Calculated properties

compound	symmetry	system	theory	remark	result
Cu2Al3	#164	+2% uniaxial strain along [11-20]	HSE06 hybrid DFT	-	average volume per atom 15 Å³ per atom
SrCr2Sb2	#164	-	HSE06 hybrid DFT	without LO-TO splitting	maximum zone-center phonon frequency (no LO-TO splitting) 198 1/cm